Simulation summary

Si, S-B pair (S_Si–B_Si), charge 0, spin 1/2, about C3v symmetry, nucleus: Si with 4 Si at 2.35 to 2.36 Å, 3.41 Å from the atom with the most spin, mean of 3 alike by DD-PBE0 on HSE06 geometries (remark: probably depends on the cell's size) -> Voronoi atomic spin population ρ 0.020 electrons